DFT results

r2SCAN+U run on Sr5Fe4WO15 (space group C2/m) finished: effective mass of electrons = 0.73 m_e
r2SCAN meta-GGA run on Ba2 Bi1 O6 Yb1 (space group R-3, no. 148) finished: effective mass of electrons = 10.00 m_e
r2SCAN+U run on Ce4 Cl4 O3 (space group Pmm2, no. 25) finished: effective mass of electrons = 2.90 m_e
r2SCAN meta-GGA run on Cs2 H4 Pt1 (space group P4_2/mnm, no. 136) finished: effective mass of electrons = 1.60 m_e
r2SCAN+U run on F12 Rb1 Tl2 V3 (space group R-3m, no. 166) finished: effective mass of electrons = 8.70 m_e
r2SCAN meta-GGA run on F5 In1 Zn1 (space group C2/c, no. 15) finished: effective mass of electrons = 0.47 m_e
r2SCAN meta-GGA run on CuMoC2O4NH5 (space group P-1) finished: effective mass of electrons = 20.00 m_e
r2SCAN+rVV10 run on C4H2Cl2O3 (space group P-1) finished: effective mass of electrons = 5.70 m_e
r2SCAN+rVV10 run on Cs2 Mg1 Pu2 Se6 (space group C2/m, no. 12) finished: effective mass of electrons = 14.00 m_e
r2SCAN+rVV10 run on C4 F9 K1 O3 S1 (space group P-1, no. 2) finished: effective mass of electrons = 2.80 m_e
r2SCAN+rVV10 run on Ac2 Ce1 Na3 S6 (space group C2/m, no. 12) finished: effective mass of electrons = 7.10 m_e
r2SCAN meta-GGA run on F6 Ge1 Na1 Tl1 (space group P312, no. 149) finished: effective mass of electrons = 0.66 m_e
r2SCAN+U+rVV10 run on Ag2VCl5 (space group Imm2) finished: effective mass of electrons = 15.00 m_e
r2SCAN+rVV10 run on C16H14CdN2O6 (space group C2/c, no. 15) finished: effective mass of electrons = 8.70 m_e
r2SCAN+U run on Sr2LuUO6 (space group Fm-3m) finished: effective mass of electrons = 4.60 m_e
r2SCAN+rVV10 run on As3 P1 Sr6 (space group P2_1/c, no. 14) finished: effective mass of electrons = 0.21 m_e
r2SCAN+U+rVV10 run on Cl6 Cr1 K2 Pb1 (space group P-1, no. 2) finished: effective mass of electrons = 6.00 m_e
r2SCAN+U run on CaLaTiO4 (space group Aem2) finished: effective mass of electrons = 1.90 m_e
r2SCAN meta-GGA run on B2 O16 S4 Zn1 (space group P2_1/c, no. 14) finished: effective mass of electrons = 0.77 m_e
r2SCAN meta-GGA run on Br2 Ca2 Cu3 O4 (space group I4/mmm, no. 139) finished: effective mass of electrons = 1.20 m_e
r2SCAN+U+rVV10 run on I6 In1 Ti1 V1 (space group C2, no. 5) finished: effective mass of electrons = 5.00 m_e
r2SCAN meta-GGA run on Na2P2S6 (space group P21/m) finished: effective mass of electrons = 2.60 m_e
r2SCAN meta-GGA run on O5 Sc2 Sr3 Te1 (space group P4/mmm, no. 123) finished: effective mass of electrons = 0.51 m_e
r2SCAN meta-GGA run on Be2 O7 Si2 Sr1 (space group Pmn2_1, no. 31) finished: effective mass of electrons = 0.47 m_e
r2SCAN+U+rVV10 run on V2WBr12 (space group C2/m) finished: effective mass of electrons = 1.60 m_e
r2SCAN+U run on Ba1 O12 Ti6 (space group C2/m, no. 12) finished: effective mass of electrons = 7.30 m_e
r2SCAN+rVV10 run on TaC2H6TeCl5 (space group Cmc2_1, no. 36) finished: effective mass of electrons = 8.90 m_e
r2SCAN meta-GGA run on NaIO2F2 (space group Cmcm) finished: effective mass of electrons = 2.00 m_e
HSE06 hybrid DFT run on Al2IrO6 (space group P42/mnm) finished: effective mass of electrons = 2.60 m_e
r2SCAN+rVV10 run on Ag1 K1 Se1 (space group P4/nmm, no. 129) finished: effective mass of electrons = 0.20 m_e
r2SCAN meta-GGA run on As2 O9 Pb2 Ti1 (space group P2_1/c, no. 14) finished: effective mass of electrons = 3.10 m_e
r2SCAN meta-GGA run on O4 P1 Sc1 (space group P6_3mc, no. 186) finished: effective mass of electrons = 4.20 m_e